At the r²SCAN level, Br4CuNa3 in P-43m, #215 shows a bulk modulus B0 of 20 GPa.

According to PET-OMat-S (machine-learned potential), Bi2Co3In2Pd3 in Pmm2, #25 has a bulk modulus B0 of 97 GPa.

According to GGA-PBE, HgInGaTe4 in I-4 has a bulk modulus B0 of 22 GPa.

According to LDA, IPZn2 in P3m1, #156 has a bulk modulus B0 of 43 GPa.

According to PBE+D3(BJ), Hf2Se6Ti in P-3m1, #164 (fixed Hf2ZrSe6 cell) has a bulk modulus B0 of 27 GPa.

According to GGA-PBE, AlSn in P-6m2 has a bulk modulus B0 of 48 GPa.

At the MACE-MPA-0 (machine-learned potential) level, Al5AsInN5 in P3m1, #156 shows a bulk modulus B0 of 142 GPa.

Experimentally, N4Sn3 (γ, spinel, Fd-3m) has a bulk modulus of 149 GPa (equation of state). At the MACE-MPA-0 (machine-learned potential) level, N4Sn3 in P31c, #159 shows a bulk modulus B0 of 112 GPa.